Simulation summary

formula  space group  theory  heat of formation [eV per atom]
Ba2Cd2SeS3O16  P1  MACE-MPA-0 (machine-learned potential)  -1.83